GGA-PBEsol predicts that AgPSe (space group Pnma) (remark: doubtful: the average over energy may be far from the value at the Fermi level itself, and can even change the other way) has a density of states N(E) averaged over approximately EF ± 0.4 eV of 0.166 states/eV per atom.
rVV10 predicts that Se_{Te} (next to 2 Mo and 1 V) in orthorhombic V2WMoTe8 (space group Pmm2) (1 of 16 replaced) has a density of states N(E) averaged over approximately EF ± 0.4 eV of 0.580 states/eV per atom, a total spin magnetic moment of the cell of 2.643 μB and a max. atomic spin moment ms of 0.737 μB.